formula, symmetry, case, functional, polycrystalline transverse sound velocity [km s⁻¹], Debye temperature (elastic) [K], expt.
orthorhombic Ag2CdGeSeTe3, Aem2, Cm order with 42% unlike pairs, PET-OMat-S (machine-learned potential), 1.545, 163.4, -
CsSiH, P21/m, -, GGA-PBEsol, 1.410, 159.1, -
tetragonal Y3MnO, P4/mbm, -, GGA-PBEsol, 2.853, 347.0, -
monoclinic CsAlSe2, C2/c, -, GGA-PBEsol, 1.369, 141.4, -
hexagonal NbC, P63/mmc, -, r2SCAN meta-GGA, 4.575, 677.4, "NbC (NaCl type, Fm-3m): Debye temperature 740 K (from elastic constants)"
monoclinic CaCd2S3, C2/m, -, GGA-PBEsol, 2.650, 321.8, -
hexagonal Zr3CrAl3Si2, P-62m, -, r2SCAN meta-GGA, 3.947, 507.4, -
Y4AuAsSe2, P-1, -, PET-OMAD-S (machine-learned potential), 2.317, 268.2, -